VTi3C3N (R3m, No. 160) by HSE06 → density of states N(E) averaged over approximately E_F ± 0.4 eV 0.237 states/eV per atom
Ba5Ag3 (P6_3/mcm, No. 193), La-for-Ba substitution (La_Ba) (14-fold site), 1 in 20 by AM05 → density of states N(E) averaged over approximately E_F ± 0.4 eV 0.920 states/eV per atom
Ba3ScNb2O9 (P-3m1, No. 164), neutral Sc antisite on the Nb site (Sc_Nb), 45-atom cell by HSE06 (remark: doubtful: the average over energy may be far from the value at the Fermi level itself, and can even change the other way) → density of states N(E) averaged over approximately E_F ± 0.4 eV 0.141 states/eV per atom
Sc2PdAg (Fm-3m, No. 225), neutral Sc antisite on the Pd site (Sc_Pd), 32-atom cell by r2SCAN+SOC → density of states N(E) averaged over approximately E_F ± 0.4 eV 0.800 states/eV per atom
La6GeAs3S2 (P-1, No. 2), neutral vacancy on the As sublattice (V_As) (site 1 of 2), 36-atom cell by r²SCAN → density of states N(E) averaged over approximately E_F ± 0.4 eV 0.365 states/eV per atom
ordered SrAg2Sb0.5As1.5 (C222, No. 21), P-for-As substitution (P_As) (8-fold site), 1 in 9 by HSE06 → density of states N(E) averaged over approximately E_F ± 0.4 eV 0.200 states/eV per atom
YSc7 (Fm-3m, No. 225), neutral vacancy on the Sc sublattice (V_Sc) (next to 10 Sc and 2 Y), 32-atom cell by r²SCAN → density of states N(E) averaged over approximately E_F ± 0.4 eV 1.807 states/eV per atom
TaMo2 (I4/mmm, No. 139) by HSE06 → density of states N(E) averaged over approximately E_F ± 0.4 eV 0.372 states/eV per atom